Calculated properties

Within r2SCAN meta-GGA, Y₆P₅Se (C2/m, no. 12) is found to have an imaginary part of the interband dielectric function at 3 eV of 8.5 and an imaginary part of the interband dielectric function at 5 eV of 8.7. Within r2SCAN meta-GGA, Ba4CaMg5 (P4/mmm) is found to have an imaginary part of the interband dielectric function at 3 eV of 6.4 and an imaginary part of the interband dielectric function at 5 eV of 2.1. Within r2SCAN meta-GGA, LiHfAl₆ (P4/mmm, no. 123) is found to have an imaginary part of the interband dielectric function at 0.5 eV of 29, an imaginary part of the interband dielectric function at 0.75 eV of 31, an imaginary part of the interband dielectric function at 1 eV of 32, an imaginary part of the interband dielectric function at 1.25 eV of 33, an imaginary part of the interband dielectric function at 1.5 eV of 34 and an imaginary part of the interband dielectric function at 2 eV of 34. Within r2SCAN meta-GGA, V₅W₄Mn (P4/mmm, no. 123) is found to have an imaginary part of the interband dielectric function at 0.5 eV of 98, an imaginary part of the interband dielectric function at 0.75 eV of 45, an imaginary part of the interband dielectric function at 1 eV of 35, an imaginary part of the interband dielectric function at 1.25 eV of 34, an imaginary part of the interband dielectric function at 1.5 eV of 31 and an imaginary part of the interband dielectric function at 2 eV of 24.